Within PBEsol+DMFT at 600 K with a fixed double counting, paramagnetic, CsCo2Te2 (Cmmm, no. 65) (double counting: fixed, kelvin: 600) is found to have a DMFT gap in the paramagnetic phase of 0.0 eV, a m*/m_band (DMFT) of 3.6, a γ_DMFT per f.u. of 60.5 mJ/(mol K²), a largest long-lived local moment along one axis in paramagnetic DMFT of 1.4 μ_B and a maximum root-mean-square z component of the instantaneous local moment in DMFT of 1.82 μ_B.

Within r2SCAN+rVV10, CsNiO2 (Ima2, no. 46) is found to have a ΔHf of -1.28 eV atom⁻¹.

SrCaGe (Pnma, no. 62) (temperature: 900, doping: 20) was studied in DFT-r2SCAN, where its two-signed Seebeck coefficient at 900 K equals 0 uV/K.

Within DFT-r2SCAN, Li2FeO3 (Cmc21) is found to have a ρ of 3.12 g cm⁻³ and a cohesive energy per atom of 4.50 eV atom⁻¹.